With DFT (LDA), we obtain for cubic GaYBr<sub>6</sub> [#225] an electron band mass of 0.24 mₑ. Calculations on Pt5Si [P-62m] with PET-OMat-S (machine-learned potential) yield a frequency of the lowest Γ-point optical mode (negative values denote imaginary frequencies) of -36.21 1/cm. With DFT-r2SCAN, we obtain for tetragonal Ag<sub>4</sub>Ni<sub>5</sub> [#139] a total magnetic moment per atom of 0.32 μB/atom. With HSEsol, we obtain for monoclinic PSeCl [#11] (using the AsSeCl cell parameters) an onset energy of strong light absorption (abs. coeff. 10/μm) of 2.335 eV, a reflectivity R(λ = 589 nm) of 34.05 %, a refractive index at 589 nm of 3.782, an extinction coefficient k at 589 nm of 0.269, a refractive index at 193 nm of 1.091 and an extinction coefficient k at 193 nm of 1.923. Calculations on monoclinic Ta<sub>2</sub>SrP<sub>2</sub>O<sub>11</sub> [#8] with DFT-r2SCAN yield a calculated direct band gap of 3.549 eV. With WC, we obtain for tetragonal CuBa<sub>2</sub>O<sub>2</sub>F<sub>2</sub> [#139] (remark: doubtful: it includes the strain energy of another functional's geometry) a formation energy of -2.78 eV/atom. With HSE06+D3, we obtain for trigonal In<sub>3</sub>Se<sub>2</sub>S [#156] a lattice constant a of 3.976 Å, a lattice constant c of 25.43 Å, a calculated density of 5.100 g/cm3, a nearest-neighbor distance averaged over all atoms of 2.599 Å, a shortest bond length from In to its first coordination sphere of 2.541 Å and a maximum distance from In to its first-shell neighbors of 2.792 Å. Calculations on cubic Bi<sub>4</sub>Hg<sub>3</sub>La<sub>3</sub> [#220] with MACE-MPA-0 (machine-learned potential) yield a volume per atom of 30.7 A^3/atom. With AM05, we obtain for tetragonal Zn<sub>4</sub>NiPt<sub>5</sub> [#123] a total magnetic moment per atom of 0.08 μB/atom. Calculations on MoSn3S6Se2 [C2/m] (at 3 GPa) with DFT-r2SCAN yield a volume per atom of 22.5 A^3/atom. Calculations on tetragonal AgAsF<sub>4</sub> [#123] with DFT-HSE06 yield a volume per atom of 13.3 A^3/atom. With MACE-MPA-0 (machine-learned potential), we obtain for Mo3SSe3Te2 [Cm] (remark: doubtful: it includes the strain energy of another functional's geometry) a formation energy of -0.47 eV/atom. With DFT-PBEsol, we obtain for orthorhombic Ni<sub>3</sub>Pd<sub>3</sub>Co<sub>2</sub> [#47] a calculated E<sub>g</sub> of 0.00 eV. Calculations on hexagonal Al<sub>3</sub>CuNiPtZr<sub>3</sub> [#174] with DFT-HSE06 yield a B<sub>0</sub> of 146 GPa. With SCAN+rVV10, we obtain for tetragonal Cu<sub>5</sub>MnAs [#123] (at 10 GPa) a density of states within about 0.2 eV of the Fermi energy of 0.425 states/eV per atom, a spin polarization near the Fermi level of -17.58 % and a highest spin moment of any atom of 3.999 μB. With HISS, we obtain for monoclinic C<sub>8</sub>H<sub>18</sub>P<sub>2</sub>O<sub>4</sub> [#12] a calculated direct band gap of 6.064 eV. Calculations on TaNbVN3 [P3m1] (+1.5% biaxial strain in the (0001) plane) with DFT-r2SCAN yield a density of states within about 0.2 eV of the Fermi energy of 0.098 states/eV per atom, a strain energy per atom of 10.60 meV atom⁻¹ and a mean in-plane stress σ<sub>∥</sub> (positive = tensile) of 11.09 GPa. With DFT-r2SCAN, we obtain for cubic PtCo<sub>4</sub>Fe [#216] a frequency of the lowest Γ-point optical mode (negative values denote imaginary frequencies) of 52.51 1/cm. With r²SCAN-L, we obtain for CoPtGeSi3 [R3m] a formation energy of -0.27 eV/atom. With r²SCAN+SOC, we obtain for SrCa3Cu4 [P3m1] (remark: doubtful: it includes the strain energy of another functional's geometry) a formation energy of -0.09 eV/atom. Calculations on cubic SnSr<sub>3</sub>Se [#221] with optB86b-vdW yield a B<sub>0</sub> of 30 GPa. Calculations on tetragonal HgBa<sub>2</sub>Se<sub>2</sub>F<sub>2</sub> [#115] with SevenNet-0+D3(BJ) (machine-learned potential) yield a frequency of the lowest Γ-point optical mode (negative values denote imaginary frequencies) of 32.28 1/cm. Calculations on rhombohedral Ta<sub>2</sub>LiNaO<sub>6</sub> [#146] (R3 chemical order, 50% hetero-pairs) with SevenNet-l3i5+D3(BJ) (machine-learned potential) yield a formation energy of -2.57 eV/atom. With optPBE-vdW, we obtain for monoclinic PdV<sub>5</sub> [#12] (-2.25% (001) biaxial strain) a calculated E<sub>g</sub> of 0.00 eV.